Co<sub>2</sub>AgCu(100) surface (#139), 5.3 Å thick layer by GGA-PBEsol => γ<sub>surf</sub> 1.9 J m⁻²
V<sub>4</sub>Cr<sub>5</sub>(100) surface (#139), 8.6 Å thick layer by PET-OMat-S (machine-learned potential) => γ<sub>surf</sub> 3.1 J m⁻²
La<sub>3</sub>Sb(311) surface (#221), 8.9 Å thick layer by HSE06 (remark: doubtful: it includes the strain energy of another functional's geometry) => γ<sub>surf</sub> 0.8 J m⁻²
Y<sub>3</sub>CuZn<sub>2</sub>(101) surface (#123), 13.2 Å thick layer by GGA-PBEsol => γ<sub>surf</sub> 1.4 J m⁻²